| compound | symmetry | case | functional | result |
|---|---|---|---|---|
| Li₂CdSb(110) surface | #225 | 7.1 Å film | MS-PBEl | electronic DOS in a window of about ±0.2 eV centered on the Fermi energy 0.312 states/eV per atom |
| CaHf₂Ir₂ | #69 | - | WC | theoretical Eg 0.00 eV |